Task: estimate the PET-OMat-S (machine-learned potential) result for the (0 1 0) surface plane of orthorhombic Ti$_{2}$CSi (space group Pmc2$_{1}$, No. 26) (9.4 Å thick layer).
Answer: specific surface energy 1.94 J/m2